With r²SCAN+rVV10, we obtain for the MoSSe monolayer (Se side down)/IrO₂ (110) interface a work of adhesion W_adh for rigid separation of 0.439 J m⁻², an interfacial spacing of 2.44 Å, a work function Φ of the contact of 6.06 eV and a sheet-induced vacuum level shift of 0.0883 eV.